Computed values

- Si (Fd-3m), interstitial K at the perfect 60° dislocation, Burgers vector 1/2⟨110⟩, line along ⟨110⟩, glide plane (111), core structure: glide set, with a 5/7 ring and its core atoms paired along the line, one defect per 15.4 Å of line: r²SCAN dNN(K), bulk, q = +1 2.59 Å, Löwdin partial charge of K in the bulk for the +1 charge state 0.85 e